First-principles data

1. Lu6Fe2In in Immm: DFT-PBE volume 23.8 Å³/atom